Simulation summary

| Formula | Symmetry | Case | Method | Remark | Result |
|---|---|---|---|---|---|
| surface reaction cyclo[C(CCO)CCHCHCH](ads) → cyclo[C(C)CCHCHCH](ads) + CO(ads) on Rh(211) | - | - | harmonic transition-state theory on rev-vdW-DF2 | this method missed its lab check on barriers | base-10 logarithm of the forward reaction rate constant in s⁻¹ at 200 °C 9.3; base-10 logarithm of the forward reaction rate constant in s⁻¹ at 300 °C 10.0; base-10 logarithm of the forward reaction rate constant in s⁻¹ at 400 °C 10.5; log10 of the reverse rate coefficient in s⁻¹ per surface site at 300 °C, for unit coverages of the reacting species 3.4 |
| thermal ALD of ruthenium on the Ru(0001) surface by successive exposures to Ru(1,5-cyclooctadiene)(CO)3, NH3 and finally H2 | - | doses: 10 Pa for 2 s then 100 Pa for 10 s then 100 Pa for 10 s, with 5 s purges, cod: 1,5-cyclooctadiene | a mean-field microkinetic model on rev-vdW-DF2 (worse than guessing on published processes) | this model missed its lab check; the model has no sink for the precursor's carbon, so any that stays limits growth; no growth of Ru, with solid C favoured; that may be false, as this functional puts deposition too far uphill | net growth per cycle of ruthenium at a deposition temperature of 200 °C 0.00 atoms/nm²; net growth per cycle of ruthenium at a deposition temperature of 300 °C 0.00 atoms/nm² |
| anatase TiO2 | I41/amd | interstitial H, in its lowest form at each charge | DFT-HSE06 | an unsure charge correction; not checked against measurements | hydrostatic strain-induced shift in formation energy for charge state q = +1 at ΔV/V = +1.5%, with E_F at the valence band maximum -54 meV; formation enthalpy change of the defect in charge state +1 with +2% equibiaxial strain in the (001) plane, Fermi energy at the valence-band edge -84 meV; formation energy at +1% strain under [100] uniaxial stress relative to the unstrained crystal, charge state +1, energetically most favourable orientation, Fermi level at the valence band maximum -28 meV |
| Sr2Pd3P3 | Immm | r2SCAN-optimized geometry with lattice parameters a < b < c | r2SCAN + SOC + Boltzmann transport with a constant mean free path | not checked against measurements | three-axis-averaged transverse orbital Δρ/ρ(0) at Bℓ = 100 T nm (ℓ the mean free path) 4.1 %; three-axis-averaged transverse orbital Δρ/ρ(0) at Bℓ = 1000 T nm (ℓ the mean free path) 100 %; longitudinal orbital magnetoresistance Δρ/ρ at Bℓ = 100 T nm, averaged over three axes 1.5 %; longitudinal orbital magnetoresistance Δρ/ρ at Bℓ = 1000 T nm, averaged over three axes 32 % |
| (101) surface of non-polar orthorhombic (Pbcn) HfO2 | - | with water at a chemical potential of -1.0 eV from a free molecule's energy at 0 K, lowest termination found | r2SCAN+rVV10 | not checked against measurements | water coverage 7.4 H2O per nm² |
| InGaZnO4 in a low-density amorphous state at 4.75 g/cm³ | - | Ga atom (bonded to 4 O; 3.86 Å from the defect) at an O vacancy (charge 0; the missing O was bonded to 1 In, 1 Ga and 1 Zn; nearest metals In at 1.5 Å, Zn at 1.7 Å, Ga at 2.7 Å, Zn at 2.9 Å and Zn at 3.5 Å) | HSE06 on r2SCAN geometries | such values missed their lab check; a learned potential made the glass; includes a lasting rearrangement of the glass | C_Q(⁷¹Ga) -18.3 MHz |
| aqueous reaction of the H2PO4⁻ ion with B(OH)2-OSi(OH)3 (a model cluster for borosilicate glass) that breaks the B–O bond | - | with 3 extra explicit water molecules and 1 M etchant, via an associative route | ωB97M-V/SMD//B3LYP-D4 | this method missed its lab check | gas-phase electronic energy component of the Gibbs free energy of activation at 25 °C 48.6 kJ/mol; solvation part of ΔG_act (continuum model, T = 25 °C) -15.1 kJ/mol; ΔZPE‡ at 25 °C 0.1 kJ/mol; finite-temperature enthalpy correction to the Gibbs free energy barrier (without ZPVE) at 25 °C -1.1 kJ/mol; contribution of the entropy of activation to ΔG‡ at 25 °C (−TΔS‡) 4.6 kJ/mol |
| bare Mo(110) surface | - | ordered monolayer of the carboxylic acid C12H24O2 (R-COOH → RCOO* + ½ H2, R = undecyl), coverage 3.58 molecules nm⁻², 1 per surface cell | rev-vdW-DF2 | this kind of calculation missed its lab check; such tilts were far too large; a carboxylate has bent over, and binds through its carbon too | chain tilt angle from the surface normal 51 degrees |
| an interstitial O2 molecule in amorphous In-Ga-Zn oxide (In:Ga:Zn = 5:1:3) | - | at a site beside a void where it rests at charge 0 as a triplet O2 molecule, with O bonded to no metal, and O bonded to no metal | HISS | a learned potential made the glass; not checked against measurements, and a related check on crystals missed; one site in one model | (0/-1) defect level below the bottom of the conduction band 0.85 eV |
| tantalum impurity at the Σ5 (210)[001] symmetric tilt boundary in fcc iridium | - | replacing Ir, 3.03 solute atoms per nm² | DFT-r2SCAN | - | nearest-neighbour Ta–Ir spacing (minimum) 2.61 angstrom; Ta solute Bader net charge 1.76 e; solute-induced expansion normal to the boundary (relative to the clean boundary) 0.04 angstrom |
| gaseous SnH2(NMe2) | - | name: (dimethylamido)dihydridotin | ωB97M-V//ωB97X-D3(BJ) | - | Sn 5p AO contribution to the excess-electron MO (optimized anion) 61 %; Sn 5s AO contribution to the excess-electron MO (optimized anion) 21 %; H 1s AO contribution to the excess-electron MO (optimized anion) 13 %; r.m.s. radius of the attached electron's orbital in the geometry-optimised anion 1.9 angstrom |
| Co2P | Pnma | - | optB88-vdW//rev-vdW-DF2 | not checked against measurements; a lower electronic state may exist | Δ_fH at T = 298 K, harmonic, referenced to Co(s) + black P -0.463 eV atom⁻¹ |